First-principles data

Q: What does HSE06 give for CuNiV4O12 [C2, monoclinic]?
A: The max abs(m) in Ni atomic spheres is 1.70 μB and the max abs(m) in Cu atomic spheres is 0.78 μB.

Task: estimate the HSE06 result for CaHgF6 [R-3, rhombohedral].
Answer: max abs(m) in Hg atomic spheres 0.63 μB and max abs(m) in F atomic spheres 0.23 μB

Task: estimate the HSE06 result for CoGa2Br6Cl2 [C2/m, monoclinic].
Answer: max abs(m) in Co atomic spheres 2.68 μB

Task: estimate the HSE06 result for CsNiTiOF5 [Imma, orthorhombic].
Answer: max abs(m) in Ni atomic spheres 1.76 μB

Task: estimate the HSE06 result for Mn2NbV3(PO4)6 [P1, triclinic].
Answer: max abs(m) in Mn atomic spheres 4.34 μB and max abs(m) in V atomic spheres 1.53 μB

Task: estimate the HSE06 result for PaOTe [P4/nmm].
Answer: max abs(m) in Pa atomic spheres 0.82 μB

Q: What does HSE06 give for Pb2MnCl6 [P42/mnm]?
A: The max abs(m) in Mn atomic spheres is 4.50 μB.

Task: estimate the HSE06 result for Sr2FeSbO6 [P-1, triclinic].
Answer: max abs(m) in Fe atomic spheres 4.05 μB